Formula, Space group, Case, Method, Remark, Result
monoclinic Pd3Sn4, "C2/m, monoclinic", -, PBEsol, -, volume per atom 20.2 Å³ per atom
rhombohedral Mg2Cd5STe6, "R3m, rhombohedral", +1.2% (0001) biaxial strain, GW (G₀W₀@r²SCAN), -, theoretical VBM–CBM gap 1.43 eV
triclinic MoN2F4, "P-1, triclinic", "+1.6% strain along the [100] axis, no transverse cell relaxation", LDA+SOC, -, net spin moment 0.28 μB/atom
tetragonal K2WOCl5, "I4mm, tetragonal", lattice fixed to that of Rb2WOCl5, BLYP, -, density of states within about 0.2 eV of the Fermi energy 0.438 states/eV per atom
HfZr4, Immm, "+2% biaxial strain in the (010) plane, other dimensions held", r2SCAN, without LO-TO splitting, highest phonon wavenumber at q = 0 (without LO–TO splitting) 162 1/cm
monoclinic CsRbCdCa2O4, "Cm, monoclinic", -, r2SCAN, -, E_f -1.94 eV atom⁻¹
ScZrF6, Fm-3m, -, SevenNet-0 (machine-learned potential), -, volume per atom 18.5 Å³ per atom
tetragonal Sr3AlIn2, "P4/mmm, tetragonal", -, r2SCAN, doubtful, density of states within about 0.2 eV of the Fermi energy 0.536 states/eV per atom
orthorhombic YTiNO2, "I212121, orthorhombic", -, r²SCAN+D3(BJ), -, hole effective mass (harmonic mean over directions) 0.907 m0
tetragonal Pb3ZrTi2O9, "P4mm, tetragonal", -, mBEEF, -, volume per atom 14.4 Å³ per atom
tetragonal TiIrCu2, "P4/nmm, tetragonal", -, HSE06, -, volume per atom 13.6 Å³ per atom
AgMg2GaO4, I-42m, +3.38% shear strain between [001] and [100], DD-PBE0, -, theoretical smallest valence-to-conduction band gap at the same k-point 3.817 eV